Computed values

formula & space group & system & method & remark & result \\
\hline
Rh2Pt3 & I4/mmm & - & WC & - & electronic DOS in a window of about ±0.4 eV centered on the Fermi energy 1.595 states/eV per atom \\
ordered Ga0.4Al0.6P0.5Sb0.5 & P1 & neutral phosphorus vacancy (site 1 of 5), 40-atom simulation cell, with respect to the elemental phases & HSE & doubtful: it includes the strain energy of another functional's geometry & energy of formation 4.00 eV \\
Li2PdI6 & - & substitutional magnesium on the lithium site in a sheet, 1 out of 8 & r²SCAN & - & net μ_spin per cell 1 Bohr magnetons; largest local magnetic moment (spin contribution) 0.137 Bohr magnetons \\
Ba3RhC3N3 & P63/m & (0001) surface, 5.7 Å film & GGA-PBEsol & - & E_vac − E_VBM 2.04 eV \\
RuB2 (ruthenium diboride) & - & (100) film, t ≈ 10 Å, outermost Ru atoms replaced with Co & r2SCAN+rVV10 & - & electronic DOS in a window of about ±0.2 eV centered on the Fermi energy 0.282 states/eV per atom \\
MnRhCoSi & F-43m & (110) surface plane, d_slab = 6.1 Å & HSE & - & electronic DOS in a window of about ±0.2 eV centered on the Fermi energy 0.296 states/eV per atom; spin polarization near E_F 25.34 %; largest local magnetic moment (spin contribution) 4.214 Bohr magnetons \\
Mo3Ir & Pm-3n & Ti substituting for Mo, 1 in 24 & GGA-PBEsol & - & ΔE_sub -1.08 eV \\
SrHgAs2O7 & P-1 & substitutional silver on the mercury site, 1 out of 4 & r2SCANh & - & calculated gap between the highest occupied and lowest unoccupied levels 1.769 eV; net μ_spin per cell 1 Bohr magnetons; largest local magnetic moment (spin contribution) 0.526 Bohr magnetons \\